Computed values

1. FeAl2S4 (space group P-3m1, #164): r²SCAN+rVV10 shear modulus 23 GPa, Young's modulus 60 GPa
2. Hf3N (space group P6322): r2SCAN meta-GGA shear modulus 86 GPa, Young's modulus 219 GPa
3. Y5HfN4 (space group C2/m, #12): r2SCAN meta-GGA shear modulus 77 GPa, Young's modulus 189 GPa
4. Nb3AlC2 (space group P63/mmc, #194): DFT (PBEsol) shear modulus 148 GPa, Young's modulus 361 GPa
5. LiSrSbS3 (space group P21/c, #14): r2SCAN meta-GGA shear modulus 17 GPa, Young's modulus 42 GPa
6. NaGe3SbTe5 (space group R3m, #160): r²SCAN+rVV10 shear modulus 24 GPa, Young's modulus 60 GPa
7. Cu2CdSnTe4 (space group I-42m, #121): r2SCAN meta-GGA shear modulus 21 GPa, Young's modulus 54 GPa
8. Ca2FeAlPO3 (space group P4/nmm, #129): r2SCAN meta-GGA shear modulus 75 GPa, Young's modulus 184 GPa
9. wurtz-kesterite Li2ZnSnSe4: r²SCAN+rVV10 shear modulus 16 GPa, Young's modulus 42 GPa
10. NaSn3 (space group Pm-3m, #221): r2SCAN meta-GGA shear modulus 8 GPa, Young's modulus 23 GPa
11. Mg3Ni2Zn (space group Fd-3m, #227): r2SCAN meta-GGA shear modulus 41 GPa, Young's modulus 105 GPa
12. Al2SnO4 (space group Ama2, #40): r2SCAN meta-GGA shear modulus 35 GPa, Young's modulus 90 GPa
13. CaNiSi2 (space group Cmcm, #63): r2SCAN meta-GGA shear modulus 59 GPa, Young's modulus 148 GPa
14. ZrAsS (space group Immm, #71): r²SCAN+rVV10 shear modulus 73 GPa, Young's modulus 179 GPa
15. Li4Fe2Si3O10 (space group C2/c, #15): r²SCAN+U shear modulus 45 GPa, Young's modulus 114 GPa
16. α-BiNbO4: r2SCAN meta-GGA shear modulus 35 GPa, Young's modulus 92 GPa